Simulation summary

DFT (r2SCAN) predicts that an O atom (bonded to 2 In, 1 Ga and 1 Zn; to 1 In, 1 Ga and 1 Zn without the defect; 3.99 Å from the defect) at an O vacancy holding one H (charge -1; as H on metal; the missing O was bonded to 1 In, 2 Ga and 1 Zn; nearest metals Ga at 2.0 Å, Zn at 2.0 Å, Ga at 2.2 Å, In at 2.4 Å and Zn at 3.3 Å) in amorphous InGaZnO4 (remark: not checked against measurements; a learned potential made the glass; it may ionize in a larger cell; metals trap two of the electrons, and in HSE06 such forms are almost never as stable as charge +1; without the cell's charged background, about 0.2 eV higher per unit of positive charge; with the core hole its sign may differ) has an initial-state contribution to the O 1s binding energy shift from the average over O atoms in the defect-free film of 0.17 eV and an O 1s binding energy shift in the initial-state approximation, relative to the same atom without the defect of 0.37 eV.